Computed values

crystal & space group & case & theory & result \\
\hline
TiV₃Ru₈Ni₄ & I4/mmm & - & r²SCAN+rVV10 & average DOS within approximately ±0.4 eV of the Fermi level 0.801 states/eV per atom; mixing enthalpy with respect to P4/mmm VRu₂Ni and P4/mmm TiRu₂Ni -1.730 meV/atom \\
InCoSb & F4̄3m & iridium at the cobalt position (Ir_Co), 1-in-8 replacement & HSEsol & average DOS within approximately ±0.4 eV of the Fermi level 0.417 states/eV per atom \\
LaZr₂Ir₂ & I4/mmm & neutral lanthanum-on-zirconium antisite (La_Zr), 25-atom supercell & r²SCAN+SOC & average DOS within approximately ±0.4 eV of the Fermi level 0.710 states/eV per atom \\
ZrNbNiP & P2₁/m & - & r²SCAN+rVV10 & average DOS within approximately ±0.4 eV of the Fermi level 0.687 states/eV per atom \\
FeZnSnO₄ & Imma & niobium at the tin position (Nb_Sn), 1-in-4 replacement & hybrid DFT (HSE06) & average DOS within approximately ±0.4 eV of the Fermi level 0.006 states/eV per atom; net spin magnetization integrated over the cell 15 μB; highest spin moment of any atom 3.594 μB \\
Sc₃In₇ & P1̄ & - & WC & average DOS within approximately ±0.4 eV of the Fermi level 0.540 states/eV per atom \\
Ba₂Zn₄InGe₃ & P4̄m2 & neutral germanium vacancy (V_Ge) (4-fold site), 30-atom supercell & DFT (r2SCAN) & average DOS within approximately ±0.4 eV of the Fermi level 0.296 states/eV per atom \\
1T-VS2 & P-3m1 & - & DFT (LDA) & average DOS within approximately ±0.4 eV of the Fermi level 0.668 states/eV per atom; spin polarisation near the Fermi level 6.17 %; highest spin moment of any atom 0.462 μB \\